First-principles data

crystal; functional; thermal pressure coefficient along the a axis at 300 K [MPa/K]; compressive thermal stress along b per unit temperature rise in a fixed cell at 300 K [MPa/K]; c-axis thermal pressure coefficient at 300 K [MPa/K]
lakargiite (CaZrO3); DFT (r2SCAN); 3.2; 4.1; 4.6
B27 TiSi; DFT (r2SCAN); 3.5; 3.7; 3.5